First-principles data

compound; symmetry; case; functional; remark; defect formation energy [eV]
trigonal BaCd2Sb2; P-3m1, #164; neutral H_i, 30-atom host supercell, chemical potentials taken from the elemental phases; GGA-PBEsol; -; 0.93
rhombohedral GeBi2Te4; R-3m, #166; neutral Bi_Te (3-fold site), 28-atom host supercell, chemical potentials taken from the elemental phases; r2SCAN+rVV10; doubtful: it includes the strain energy of another functional's geometry; 0.85
triclinic Hf3ZrO8; P1, #1; neutral v_Hf (site 1 of 3), 24-atom host supercell, chemical potentials taken from the elemental phases; LAK; doubtful: it includes the strain energy of another functional's geometry; 17.17
ThCr2Si2-type BaPd2As2; I4/mmm; neutral Ba vacancy, 25-atom cell, from the pure elements; MACE-MPA-0 (machine-learned potential); -; 3.42
tetragonal ScNbSi4; I4/mmm, #139; neutral v_Sc, 24-atom host supercell, chemical potentials taken from the elemental phases; GGA-PBEsol; -; 3.04
cubic Zr3SiO8; P-43m, #215; neutral v_Zr, 48-atom host supercell, chemical potentials taken from the elemental phases; WC; doubtful: it includes the strain energy of another functional's geometry; 16.23
rhombohedral Sc4InN5; R-3m, #166; neutral v_N (site 3 of 3), 30-atom host supercell, chemical potentials taken from the elemental phases; SevenNet-l3i5 (machine-learned potential); -; 3.44
monoclinic Hf2TaNbC4; C2/m, #12; neutral v_Hf (site 1 of 3), 32-atom host supercell, chemical potentials taken from the elemental phases; GGA-PBEsol; doubtful: it includes the strain energy of another functional's geometry; 7.19